First-principles data

Task: estimate the r2SCAN+rVV10 result for tetragonal CsTa4Ni20Cu4Te4 (space group P4/mmm).
Answer: magnetization M 0.00 μB per atom

Q: What does r2SCAN meta-GGA give for orthorhombic Sr2Ni2GeP (space group Aem2)?
A: The magnetization M is 0.00 μB per atom.

Task: estimate the r2SCAN meta-GGA result for tetragonal La2Ni3PdSb4 (space group P4/nmm).
Answer: magnetization M 0.00 μB per atom

Q: What does r2SCAN meta-GGA give for cubic LiCu2Al (space group Fm-3m)?
A: The magnetization M is 0.00 μB per atom.

Task: estimate the r2SCAN meta-GGA result for rhombohedral Ga8C3N4 (space group R-3m).
Answer: magnetization M 0.00 μB per atom

Task: estimate the r2SCAN+rVV10 result for orthorhombic Rb2CoSe2 (space group Ibam).
Answer: magnetization M 0.00 μB per atom

Q: What does HSE06 hybrid DFT give for Mg3HgO2F4 (space group Cmcm)?
A: The magnetization M is 0.00 μB per atom.

Task: estimate the r2SCAN meta-GGA result for tetragonal BaPdPtIn2 (space group P4/nmm).
Answer: magnetization M 0.00 μB per atom

Task: estimate the r2SCAN meta-GGA result for orthorhombic RbK2VO4 (space group Pnma).
Answer: magnetization M 0.00 μB per atom

Q: What does r2SCAN meta-GGA give for tetragonal Ta2RhAu (space group P4/nmm)?
A: The magnetization M is 0.00 μB per atom.

Q: What does r2SCAN+rVV10 give for orthorhombic Rb4Gd2MgHfO8 (space group Cmcm)?
A: The magnetization M is 0.00 μB per atom.

Task: estimate the r2SCAN meta-GGA result for rhombohedral Ta2Nb2C3As2 (space group R-3m).
Answer: magnetization M 0.00 μB per atom

Task: estimate the DFT (PBEsol) result for triclinic Bi2Zr6O15 (space group P-1).
Answer: magnetization M 0.00 μB per atom

Q: What does r2SCAN meta-GGA give for cubic Cs2Mo3Te4 (space group Pm-3m)?
A: The magnetization M is 0.00 μB per atom.

Task: estimate the HSEsol result for tetragonal LiZnGa3As4 (space group P-42m).
Answer: magnetization M 0.00 μB per atom

Task: estimate the r2SCAN meta-GGA result for monoclinic BaSc8SnSb4Te5 (space group P2/m).
Answer: magnetization M 0.00 μB per atom